DFT results

FeScSi (100) surface (space group I4/mmm), 9.6-Å-thick slab by DFT (PBEsol) → surface energy per unit area 2.33 J/m2
AlCuSTe (space group I212121) by HSE06 hybrid DFT → theoretical largest energy gap near the Fermi level 1.783 eV, theoretical energy separation between the highest filled and lowest empty states 1.783 eV
Ga3ZnY3Ge2 (space group P-62m) by WC → density of states within about 0.2 eV of the Fermi energy 0.357 states/eV per atom
Ga5InTeSe5, free-standing 2D crystal by HISS (remark: doubtful) → VBM depth below vacuum 6.39 eV
TaRb2FrTe4 (space group I-42m) by PET-MAD-S 1.6+D3(BJ) (machine-learned potential) → C11 28.00 GPa, C12 5.93 GPa, C13 4.50 GPa, C33 26.04 GPa, C44 -0.76 GPa
Rb2NaP (space group P63/mmc), (10-10) surface, 4.6 Å film by HSE06 hybrid DFT → VBM depth below vacuum 1.76 eV
MgBa2S2I2 (100) surface (space group I4/mmm), 5.0-Å-thick slab by HSE06 hybrid DFT → electron affinity χ 2.37 eV
Ta3NbC2N2 (space group P-6m2) by DFT (PBEsol) (remark: without LO-TO splitting) → highest Γ-point phonon frequency 690 cm-1
Co4AsSb3 (space group Pmm2), substitutional tin impurity at the arsenic site, 1/4 substitution by HSE06 hybrid DFT (remark: doubtful: it includes the strain energy of another functional's geometry) → substitution energy E_sub 0.36 eV
SnPo (110) surface (space group F-43m), 10.2-Å-thick slab by HSE06 hybrid DFT → electron affinity χ 4.09 eV
potassium trichloride (KCl3) (space group P-1), (001) slab, 22.8-Å-thick slab by HSEsol → VBM depth below vacuum 7.85 eV
VNiGe (space group P21/m), (110) surface, 11.3 Å film by N12 → E_vac − EF 3.82 eV
Pt3SrSi2 (space group P6/mmm) by r2SCAN meta-GGA → density of states within about 0.4 eV of the Fermi energy 0.473 states/eV per atom
Sn2AsTe (space group R-3m) by DFT (PBEsol) → C13 51.47 GPa, C33 78.38 GPa, C44 25.16 GPa, νH 0.388, longitudinal sound speed in the polycrystalline material 3.383 km/s, polycrystalline shear wave velocity 1.449 km/s
InGa3P2Sb2 (space group C2) by HLE16 → conduction-band effective mass 0.05 m₀
Ge5Si3C6 (space group P1), neutral silicon-on-carbon antisite defect (site 4 of 6), 28-site supercell by r2SCAN+D3(BJ)-ATM → density of states within about 0.4 eV of the Fermi energy 0.095 states/eV per atom
V2IrC (space group R3m), (11-20) surface, 8.5 Å film by HSE06 hybrid DFT → theoretical bandgap 0.00 eV
Ga2InP2As (space group P3m1) by r2SCAN meta-GGA → unit cell dimension a 4.012 Å, c-axis length 19.70 Å
Pt3Co (110) surface (space group P4/mmm), 7.7-Å-thick slab by r2SCAN meta-GGA → nearest-neighbor distance averaged over all atoms 2.613 Å, film thickness measured between the outermost atomic centers 5.755 Å, minimum interatomic distance 2.553 Å
Sn4Ir (100) surface (space group P4/nbm), 9.5-Å-thick slab by HSE06 hybrid DFT (remark: doubtful: it includes the strain energy of another functional's geometry) → surface energy per unit area 1.05 J/m2
GeSiC (space group P1), neutral H interstitial, 48-atom cell by r2SCAN meta-GGA → max. displacement of host atoms 0.176 Å
Pb2SeTe (space group P2/m), substitutional antimony impurity at the selenium site (site 2 of 2), 1/6 substitution by DFT (PBEsol) → substitution energy E_sub 1.57 eV
In4HgP4S (space group R3m), substitutional antimony impurity at the sulfur site, 1/4 substitution by BEEF-vdW (remark: doubtful: it includes the strain energy of another functional's geometry) → substitution energy E_sub 1.78 eV
IrCo7 (space group Fm-3m) by HISS → density of states within about 0.4 eV of the Fermi energy 0.225 states/eV per atom, spin polarization around the Fermi energy -31.49 %, maximum atom-resolved spin moment 2.161 Bohr magnetons
V2W (space group P-3m1), (10-10) surface, 7.3 Å film by HSE06 hybrid DFT → density of states within about 0.2 eV of the Fermi energy 0.770 states/eV per atom
Fe3Y2Si (space group P63/mmc) by PBEsol+DMFT → largest long-lived d-shell local moment in the paramagnetic state 1.179 Bohr magnetons, largest instantaneous d-shell moment m_inst 2.075 Bohr magnetons
SrMgCl4 (space group Cmmm) by SCAN+rVV10 → V/N 26.8 Å³/atom
V5TaC6 (space group C2/m) by r2SCAN meta-GGA → E_form -0.59 eV per atom
Ta2Zr (10-10) surface (space group P63/mmc), 4.8-Å-thick slab by HSE06 hybrid DFT (remark: doubtful: it includes the strain energy of another functional's geometry) → surface energy per unit area 2.03 J/m2
Sc6TeSe (space group Amm2) by DFT (PBEsol) → bulk modulus 73 GPa
lithium ozonide (LiO3) (space group Imm2), (100) slab, 5.4-Å-thick slab by DFT (PBEsol) → VBM depth below vacuum 5.70 eV
Ga9Cu2Ca3 (space group C2/m), neutral vacancy on the gallium sublattice (8-fold site), 28-site supercell by DFT (PBEsol) → density of states within about 0.4 eV of the Fermi energy 0.326 states/eV per atom